DFT results

Cr3Si-type V$_{3}$Pt
functional: r²SCAN
ν$_{VRH}$: 0.299
longitudinal acoustic velocity (polycrystalline average): 6.018 km/s
speed of sound (shear waves, polycrystal): 3.223 km/s
Θ$_{D}$ (elastic): 448.0 K

BaGa$_{2}$O$_{4}$ (barium gallate) (Fd$\bar{3}$m)
functional: r²SCAN
ν$_{VRH}$: 0.434

Ca$_{4}$FeMn$_{2}$C$_{5}$ (C2/m)
functional: GGA-PBEsol
ν$_{VRH}$: 0.306
longitudinal acoustic velocity (polycrystalline average): 6.163 km/s
speed of sound (shear waves, polycrystal): 3.261 km/s
Θ$_{D}$ (elastic): 432.4 K

PdTl$_{2}$Br$_{6}$ (Fm$\bar{3}$m)
functional: GGA-PBEsol
ν$_{VRH}$: 0.329
longitudinal acoustic velocity (polycrystalline average): 2.255 km/s
speed of sound (shear waves, polycrystal): 1.138 km/s
Θ$_{D}$ (elastic): 124.2 K

YbNi2P2 (Fmmm)
functional: r²SCAN
remark: doubtful
ν$_{VRH}$: 0.256

ZrCu$_{4}$Al (F$\bar{4}$3m)
functional: HSE06
ν$_{VRH}$: 0.370

NbW$_{2}$Mo (Fm$\bar{3}$m)
functional: HSE06
ν$_{VRH}$: 0.310

Mo$_{3}$Rh (Pm$\bar{3}$n)
functional: r²SCAN
ν$_{VRH}$: 0.334
longitudinal acoustic velocity (polycrystalline average): 6.276 km/s
speed of sound (shear waves, polycrystal): 3.132 km/s
Θ$_{D}$ (elastic): 421.8 K

K$_{3}$CrH$_{6}$ (Fm$\bar{3}$m)
functional: GGA-PBEsol
ν$_{VRH}$: 0.246
longitudinal acoustic velocity (polycrystalline average): 4.831 km/s
speed of sound (shear waves, polycrystal): 2.805 km/s
Θ$_{D}$ (elastic): 376.9 K

Ba$_{3}$InO (Pm$\bar{3}$m)
functional: GGA-PBEsol
ν$_{VRH}$: 0.292

Be$_{3}$Mn$_{4}$Si$_{3}$O$_{12}$Se (P$\bar{4}$3n)
functional: GGA-PBEsol
remark: not the ground state
ν$_{VRH}$: 0.344
longitudinal acoustic velocity (polycrystalline average): 7.158 km/s
speed of sound (shear waves, polycrystal): 3.494 km/s
Θ$_{D}$ (elastic): 504.1 K

Ti3SnC (Pm-3m)
functional: r²SCAN
ν$_{VRH}$: 0.431
longitudinal acoustic velocity (polycrystalline average): 5.617 km/s
speed of sound (shear waves, polycrystal): 1.961 km/s
Θ$_{D}$ (elastic): 268.3 K

Nb2CrCo (P4/mmm)
functional: r²SCAN
ν$_{VRH}$: 0.373
longitudinal acoustic velocity (polycrystalline average): 5.900 km/s
speed of sound (shear waves, polycrystal): 2.651 km/s
Θ$_{D}$ (elastic): 366.3 K

Ta3Nb5 (Im-3m)
functional: PET-OMat-S (machine-learned potential)
ν$_{VRH}$: 0.456
longitudinal acoustic velocity (polycrystalline average): 4.134 km/s
speed of sound (shear waves, polycrystal): 1.176 km/s
Θ$_{D}$ (elastic): 151.6 K

Pt3Al (Pm-3m)
functional: r²SCAN
ν$_{VRH}$: 0.320
longitudinal acoustic velocity (polycrystalline average): 4.706 km/s
speed of sound (shear waves, polycrystal): 2.421 km/s
Θ$_{D}$ (elastic): 329.4 K

Hf3Ag (Pm-3n)
functional: PET-OMAD-S (machine-learned potential)
ν$_{VRH}$: 0.329
longitudinal acoustic velocity (polycrystalline average): 3.569 km/s
speed of sound (shear waves, polycrystal): 1.802 km/s
Θ$_{D}$ (elastic): 221.4 K

ordered Si$_{0.5}$Sn$_{0.375}$Ge$_{0.125}$ (P$\bar{4}$3m)
functional: GGA-PBEsol
ν$_{VRH}$: 0.241
hardness (Vickers, empirical estimate): 6.151 GPa

Hf$_{3}$ZrMn$_{2}$GaSb$_{2}$ (Amm2)
functional: r²SCAN
remark: not the ground state
ν$_{VRH}$: 0.332
longitudinal acoustic velocity (polycrystalline average): 3.882 km/s
speed of sound (shear waves, polycrystal): 1.945 km/s
Θ$_{D}$ (elastic): 235.6 K

La3CBi (Pm-3m)
functional: r²SCAN
ν$_{VRH}$: 0.245
longitudinal acoustic velocity (polycrystalline average): 3.971 km/s
speed of sound (shear waves, polycrystal): 2.308 km/s
Θ$_{D}$ (elastic): 249.4 K

AgInSeSO8 (#8)
functional: r²SCAN
remark: doubtful: two programs disagree under PBEsol
ν$_{VRH}$: 0.290

rock-salt LuS (Fm-3m)
functional: vdW-DF-cx
ν$_{VRH}$: 0.310
longitudinal acoustic velocity (polycrystalline average): 4.408 km/s
speed of sound (shear waves, polycrystal): 2.312 km/s
Θ$_{D}$ (elastic): 288.6 K

NbCoPb (F$\bar{4}$3m)
functional: HISS
ν$_{VRH}$: 0.308
longitudinal acoustic velocity (polycrystalline average): 4.974 km/s
speed of sound (shear waves, polycrystal): 2.620 km/s
Θ$_{D}$ (elastic): 335.5 K

SbH$_{4}$Br (P4/nmm)
functional: HSE06+D3
ν$_{VRH}$: 0.281

double perovskite Ba$_{2}$NiMoO$_{6}$
functional: r2SCAN+rVV10
ν$_{VRH}$: 0.275
longitudinal acoustic velocity (polycrystalline average): 6.175 km/s
speed of sound (shear waves, polycrystal): 3.443 km/s
Θ$_{D}$ (elastic): 486.6 K

PdPt$_{3}$Te$_{8}$ (R$\bar{3}$)
functional: LDA
ν$_{VRH}$: 0.357
longitudinal acoustic velocity (polycrystalline average): 3.913 km/s
speed of sound (shear waves, polycrystal): 1.847 km/s
Θ$_{D}$ (elastic): 216.6 K

Ca$_{4}$H$_{7}$F (P$\bar{4}$3m)
functional: GGA-PBEsol
ν$_{VRH}$: 0.225
longitudinal acoustic velocity (polycrystalline average): 6.953 km/s
speed of sound (shear waves, polycrystal): 4.143 km/s
Θ$_{D}$ (elastic): 581.1 K

NbCoSi (F$\bar{4}$3m)
functional: r²SCAN
ν$_{VRH}$: 0.261
longitudinal acoustic velocity (polycrystalline average): 7.309 km/s
speed of sound (shear waves, polycrystal): 4.160 km/s
Θ$_{D}$ (elastic): 563.1 K

TaMnFeSn (F$\bar{4}$3m)
functional: GGA-PBEsol
ν$_{VRH}$: 0.271
longitudinal acoustic velocity (polycrystalline average): 5.689 km/s
speed of sound (shear waves, polycrystal): 3.187 km/s
Θ$_{D}$ (elastic): 438.8 K

CoCuPt2NiAl5 (Amm2)
functional: r²SCAN
ν$_{VRH}$: 0.351
longitudinal acoustic velocity (polycrystalline average): 5.264 km/s
speed of sound (shear waves, polycrystal): 2.519 km/s
Θ$_{D}$ (elastic): 357.8 K

Sc$_{4}$ZrTaCo$_{6}$ (I4/mmm)
functional: r²SCAN
ν$_{VRH}$: 0.249
longitudinal acoustic velocity (polycrystalline average): 5.569 km/s
speed of sound (shear waves, polycrystal): 3.220 km/s
Θ$_{D}$ (elastic): 426.2 K

ordered Ta$_{0.5}$Nb$_{0.5}$W (F$\bar{4}$3m)
functional: GGA-PBEsol
ν$_{VRH}$: 0.352

SrPd$_{4}$In (F$\bar{4}$3m)
functional: HSE06
ν$_{VRH}$: 0.411